DFT results

At the PBEsol+U+V level, CoWI$_5$ [No. 40] (element: W) shows a mean Hubbard parameter U from linear-response calculations of 2.93 eV, a mean extended Hubbard parameter V for metal–ligand pairs (linear response) of 0.02 eV and a d-state share of the valence band edge calculated with PBEsol+U+V of 34 %.

According to PBEsol+U+V, Co$_3$MnO$_4$ [No. 31] (element: Co) has a mean Hubbard parameter U from linear-response calculations of 7.14 eV, a mean extended Hubbard parameter V for metal–ligand pairs (linear response) of 1.01 eV and a d-state share of the valence band edge calculated with PBEsol+U+V of 33 %.

According to PBEsol+U+V, La$_4$Cu$_3$MoO$_{12}$ [No. 160] (element: Cu) has a mean Hubbard parameter U from linear-response calculations of 9.16 eV, a mean extended Hubbard parameter V for metal–ligand pairs (linear response) of 1.15 eV and a d-state share of the valence band edge calculated with PBEsol+U+V of 7 %.

According to PBEsol+U+V, manganese germanium nitride [No. 122] (element: Mn) has a mean Hubbard parameter U from linear-response calculations of 6.94 eV, a mean extended Hubbard parameter V for metal–ligand pairs (linear response) of 0.81 eV and a d-state share of the valence band edge calculated with PBEsol+U+V of 19 %.